First-principles data

crystal	symmetry	system	functional	result	measured
KCuRh2O4	P-3m1	-	r²SCAN+U	volume 12.2 Å³ per atom	-
orthorhombic O6 Sn2 Zr1	Pmn2_1, No. 31	temperature: 300	Boltzmann equation in the hybrid HSE06	mean lattice thermal conductivity in HSE06 at 300 K 25.8 W/(m K); lattice thermal conductivity in its worst direction at 300 K by the Boltzmann equation in HSE06 20.10 W/(m K); ratio of the best direction's lattice thermal conductivity to the worst's at 300 K by the Boltzmann equation in HSE06 1.74; mean width of the phonons, as a share of their frequency, at 300 K by the Boltzmann equation in HSE06 1.10 %; share of the lattice thermal conductivity that is tunnelling between modes at 300 K by the Boltzmann equation in HSE06 4.00 %	-
Li8TaO6	P-1	-	HSE06	calculated least direct gap 1.81 eV	-
bixbyite titanium sesquioxide	-	-	r²SCAN+U	bulk modulus 198 GPa	Ti2O3 (α-Al2O3 type, R-3c): bulk modulus = 207.63 GPa (296 K, adiabatic, Hill average of single-crystal constants, ultrasonic pulse)